First-principles data

According to AM05, CaPdAg (Imma) has a density of states within about 0.4 eV of the Fermi level of 0.353 states/eV per atom.
According to r2SCAN, a neutral Cu vacancy (site 1 of 2) in Pt3Cu4 (R3) (28-atom cell) has a density of states within about 0.4 eV of the Fermi level of 0.717 states/eV per atom.
According to r2SCAN+SOC, a neutral C interstitial defect (C<sub>i</sub>) in cubic NbIr<sub>7</sub> (Fm-3m, cubic) (32-atom cell) has a density of states within about 0.4 eV of the Fermi level of 0.693 states/eV per atom.
According to HSE03, cubic wolfram (Im-3m, cubic) (remark: doubtful) has a density of states within about 0.4 eV of the Fermi level of 0.390 states/eV per atom.
At the r2SCAN level, Sn substituting for Pt in CoPt3 (Pm-3m) (1 in 24) shows a density of states within about 0.4 eV of the Fermi level of 0.731 states/eV per atom, a spin polarisation near the Fermi level of -21.31 % and a largest spin moment on one atom of 2.289 μB.
At the optB88-vdW level, orthorhombic Ba<sub>3</sub>Mg<sub>4</sub>Au<sub>4</sub> (Immm, orthorhombic) shows a density of states within about 0.4 eV of the Fermi level of 0.525 states/eV per atom.
According to r2SCAN, a neutral vacancy on the S sublattice (v<sub>S</sub>) (site 1 of 10) in triclinic V<sub>3</sub>S<sub>5</sub> (P1, triclinic) (32-atom cell) (remark: doubtful: the average over energy may be far from the value at the Fermi level itself, and can even change the other way) has a density of states within about 0.4 eV of the Fermi level of 0.367 states/eV per atom and a spin polarisation near the Fermi level of 26.23 %.
At the HSE06 level, monoclinic Sc<sub>2</sub>CuGa<sub>2</sub> (C2/m, monoclinic) shows a density of states within about 0.4 eV of the Fermi level of 0.426 states/eV per atom.
According to PBEsol, SnPd7Te8 (P3m1) (close pair) has a density of states within about 0.4 eV of the Fermi level of 0.514 states/eV per atom.
According to BEEF-vdW, P incorporated on the N sublattice (P<sub>N</sub>) (next to 6 Hf) in rhombohedral Hf<sub>2</sub>Ti<sub>2</sub>VN<sub>5</sub> (R-3m, rhombohedral) (20% P) has a density of states within about 0.4 eV of the Fermi level of 0.567 states/eV per atom.
At the rMS-RPBEl level, trigonal TaMoS<sub>3</sub>Se (P-3m1, trigonal) shows a density of states within about 0.4 eV of the Fermi level of 0.320 states/eV per atom.
At the r2SCAN level, Al substituting for Zn in Y2Rh2Zn (Immm) (16.7% Al) shows a density of states within about 0.4 eV of the Fermi level of 0.489 states/eV per atom.
According to PBEsol, orthorhombic TiHf<sub>2</sub>NbO<sub>8</sub> (Cmm2, orthorhombic) has a density of states within about 0.4 eV of the Fermi level of 0.407 states/eV per atom, a spin polarisation near the Fermi level of 46.37 % and a largest spin moment on one atom of 0.372 μB.
At the HSEsol level, Ag incorporated on the Mo sublattice (Ag<sub>Mo</sub>) in orthorhombic Ta<sub>3</sub>W<sub>2</sub>Mo (Cmmm, orthorhombic) (16.7% Ag) shows a density of states within about 0.4 eV of the Fermi level of 0.542 states/eV per atom.
At the r2SCAN level, a neutral vacancy on the P sublattice (V<sub>P</sub>) in rhombohedral Y<sub>8</sub>GaP<sub>3</sub>Se<sub>4</sub> (R-3m, rhombohedral) (32-atom cell) shows a density of states within about 0.4 eV of the Fermi level of 0.328 states/eV per atom.
According to PBEsol, a neutral Hf vacancy in HfZrTi3N5 (R3m) (40-atom cell) has a density of states within about 0.4 eV of the Fermi level of 0.352 states/eV per atom.
At the PBEsol level, Cd incorporated on the Zn sublattice (Cd<sub>Zn</sub>) in tetragonal Pt<sub>2</sub>PdZn<sub>4</sub> (I4/mmm, tetragonal) (1 in 16) shows a density of states within about 0.4 eV of the Fermi level of 0.286 states/eV per atom.
According to HSE06, tetragonal CrRh (P4/mmm, tetragonal) has a density of states within about 0.4 eV of the Fermi level of 0.528 states/eV per atom.
At the r2SCAN level, the (11-20) surface of Sc2TeSe (P63/mmc) (5.8 Å film) shows a density of states within about 0.4 eV of the Fermi level of 0.632 states/eV per atom.
At the PBEsol level, orthorhombic Ta<sub>4</sub>NbW<sub>3</sub>Ir<sub>2</sub> (Amm2, orthorhombic) (remark: doubtful: it relaxed to a cell whose proportions differ from the given one's by over 8%) shows a density of states within about 0.4 eV of the Fermi level of 0.683 states/eV per atom, a highest zone-centre vibration of the computed cell of 245.8 cm⁻¹ and an energy of mixing from Ta2W2Ir and Ta2Nb2Ir in the I4/mmm structure of -21.21 meV/atom.
At the r2SCAN level, trigonal La<sub>3</sub>Pd<sub>2</sub>CuIn<sub>3</sub> (P31m, trigonal) shows a density of states within about 0.4 eV of the Fermi level of 0.576 states/eV per atom.
According to optB86b-vdW, hexagonal NbAu<sub>2</sub> (P6/mmm, hexagonal) has a density of states within about 0.4 eV of the Fermi level of 0.383 states/eV per atom.
According to PBEsol, Cl incorporated on the O sublattice (Cl<sub>O</sub>) in cubic Mg<sub>2</sub>VO<sub>4</sub> (Fd-3m, cubic) (6.25% Cl) has a density of states within about 0.4 eV of the Fermi level of 0.361 states/eV per atom, a spin polarisation near the Fermi level of 99.74 %, a net spin moment of the cell of 5 μB and a largest spin moment on one atom of 1.342 μB.
At the v2-sregTM level, Sr incorporated on the Y sublattice (Sr<sub>Y</sub>) in hexagonal YPtPdIn (P6<sub>3</sub>mc, hexagonal) (1 in 8) shows a density of states within about 0.4 eV of the Fermi level of 0.529 states/eV per atom.